We ran PET-OMAD-S+D3(BJ) (machine-learned potential) on ordered AlP0.8As0.2 (I-4m2) and found that its bulk modulus is 84 GPa.
We ran MACE-MPA-0 (machine-learned potential) on TiHf4AlC2 (P-6m2) and found that its cell volume per atom is 16.7 Å³ per atom.